Task: estimate the PBEsol result for Sb substituting for Ge (site 2 of 2) in Si4CGe3 (space group Amm2) (1 in 12).
Answer: a-axis lattice constant 3.753 Å, unit-cell edge length b 7.518 Å, c-axis length 10.52 Å, ⟨d⟩ from the doped site to its 4 NNs 2.511 Å and volumetric strain based on volume per atom 1.563 %

Task: estimate the PBEsol result for the (001) surface of LiNbO3 (space group C2/c) (14.7 Å film).
Answer: EA 3.50 eV
Measurements on LiNbO3 (R3c) find an electron affinity of 1.5 eV.

Q: What does LDA give for a neutral Te vacancy defect (site 2 of 7) in GeBiSb$_{3}$Te$_{7}$ (space group P3m1) (pure-element reservoirs, 36-atom supercell) (remark: doubtful: it includes the strain energy of another functional's geometry)?
A: The formation energy is 2.01 eV.

Task: estimate the r2SCAN result for FeB$_{2}$ (space group Pnma).
Answer: a-axis lattice constant 4.792 Å, unit-cell edge length b 4.782 Å, c-axis length 3.715 Å, D$_{calc}$ 6.043 g/cm3, mean distance to the closest neighbouring atom 1.828 Å and shortest nearest-neighbor distance 1.733 Å

Task: estimate the PET-OMAD-S+D3(BJ) (machine-learned potential) result for CsK$_{3}$Se$_{5}$S (space group P1).
Answer: volume per atom 28.0 Å^3/atom

Q: What does LDA give for the (010) surface of Pt2GeSi (space group P21/m) (7.3 Å film)?
A: The density of states within about 0.2 eV of the Fermi energy is 0.375 states/eV per atom.

Task: estimate the PBEsol result for the (001) surface of CrB (space group Cmcm) (5.8 Å film).
Answer: specific surface energy 4.28 J/m²

Task: estimate the PBE result for CsRbTiF$_{6}$ (space group P3m1) (remark: doubtful).
Answer: hole effective mass (harmonic mean over directions) 8.217 m0

Task: estimate the PBEsol result for ZrTiO4 (space group I41/a).
Answer: conduction-band effective mass 1.89 m0

Q: What does r2SCAN give for SrRuO3 (space group I4/mcm) (remark: doubtful: it includes the strain energy of another functional's geometry)?
A: The enthalpy of formation is -2.04 eV per atom.

Task: estimate the HSE06@PBE result for a nanosheet of Bi$_{2}$OS$_{2}$ (space group P4/nmm) (thickness 1 layer).
Answer: ionisation energy 5.20 eV

Q: What does PET-MAD-S 1.6 (machine-learned potential) give for Zn$_{4}$Sn$_{2}$SiGeN$_{8}$ (space group P1)?
A: The shear modulus (VRH average) is 87.40 GPa, the Young's modulus (Voigt–Reuss–Hill average) is 223.0 GPa, the highest zone-center phonon frequency of the computed cell is 802.0 cm-1, the mixing energy relative to Zn$_{2}$SnSiN$_{4}$ and Zn$_{2}$SnGeN$_{4}$ in the Pc structure is 2.181 meV/atom, the Poisson's ratio (Voigt–Reuss–Hill average) is 0.276 and the polycrystalline longitudinal sound velocity is 6.797 km s⁻¹.

Task: estimate the MACE-MPA-0 (machine-learned potential) result for the (10-10) surface of LaPd2Zn (space group P63/mmc) (3.8 Å film).
Answer: specific surface energy 1.22 J/m²

Q: What does r2SCAN give for a (0001) slab of W$_{3}$Mo (space group R$\bar{3}$m) (4.6 Å thin film) (remark: doubtful: it includes the strain energy of another functional's geometry)?
A: The specific surface energy is 3.59 J/m².

Q: What does MS2 give for ScAlO$_{3}$ perovskite (space group Pnma)?
A: The calculated band gap is 5.13 eV.

Q: What does LDA give for Zr$_{3}$C$_{2}$N (space group P6$_{3}$22) (remark: doubtful: it includes the strain energy of another functional's geometry)?
A: The mixing energy relative to ZrN and ZrC in the P63/mmc structure is 22.92 meV/atom.

Task: estimate the PET-OMat-S (machine-learned potential) result for Nb$_{4}$Zn$_{2}$AgAl$_{6}$Si$_{3}$ (space group Pmm2).
Answer: incompressibility 128 GPa

Q: What does PBE give for W$_{3}$GeSi$_{5}$ (space group Cm)?
A: The density of states within about 0.4 eV of the Fermi energy is 0.153 states/eV per atom.

Task: estimate the HSE06@PBE result for a nanosheet of CdGeBr$_{6}$ (space group R3) (thickness 1 layer).
Answer: ionisation energy 7.75 eV

Task: estimate the PBE result for ZrTiNbN$_{3}$ (space group Imm2).
Answer: density of states within about 0.4 eV of the Fermi energy 0.422 states/eV per atom

Task: estimate the PBEsol result for TiNbO4 (space group Pnc2).
Answer: volume per atom 10.9 Å^3/atom

Task: estimate the PBE+D3(BJ) result for In$_{3}$GaS$_{4}$ (space group P3m1).
Answer: a-axis lattice constant 3.800 Å and c-axis length 16.04 Å

Task: estimate the LDA result for a (101) slab of LaRu$_{2}$P$_{2}$ (space group I4/mmm) (3.8 Å thin film).
Answer: work function Φ 4.68 eV

Task: estimate the PBE result for a (010) film of TiGeSi (about 8 Å thick (on the ordered crystal's own axes), with Ta for the outermost Ge).
Answer: density of states within about 0.2 eV of the Fermi energy 0.712 states/eV per atom

Task: estimate the r2SCAN result for a (100) slab of RuB$_{2}$ (space group Pmmn) (5.7 Å thin film).
Answer: specific surface energy 2.65 J/m²

Q: What does PBE give for a (001) slab of KFeSe$_{2}$ (space group C2/c) (10.4 Å thin film) (remark: not the ground state)?
A: The net magnetization is 0.66 μ_B/atom.

Task: estimate the PBE+D3(BJ) result for Sn substituting for Ga (site 3 of 4) in Ga4Se3S (space group P3m1) (1 in 16).
Answer: a-axis lattice constant 3.758 Å, c-axis length 15.78 Å, ⟨d⟩ from the doped site to its 4 NNs 2.639 Å and volumetric strain based on volume per atom 0.645 %

Q: What does PBEsol give for a (11$\bar{2}$0) slab of TaPbSe$_{2}$ (space group P$\bar{6}$m2) (8.5 Å thin film)?
A: The mean distance to the closest neighbouring atom is 2.638 Å, the slab thickness between the outermost nuclei is 7.207 Å and the shortest nearest-neighbor distance is 2.453 Å.

Q: What does LDA give for a sheet of WMoTe4 (space group Pmmn) (1 layer)?
A: The EA is 3.92 eV.

Q: What does WC give for Ag$_{2}$AlGaTe$_{4}$ (space group I$\bar{4}$)?
A: The enthalpy of formation is -0.20 eV per atom.

Task: estimate the PBEsol result for Fe substituting for Zn in wurtzite ZnS (space group P63mc) (25% Fe).
Answer: cell spin magnetic moment 3.931 μ_B and max. atomic spin moment m$_{s}$ 3.479 μ_B

Task: estimate the MACE-MPA-0 (machine-learned potential) result for a neutral In vacancy (next to 6 Te) in In2GaTe2Se (space group P3m1) (24-atom cell, from the pure elements).
Answer: formation energy 0.53 eV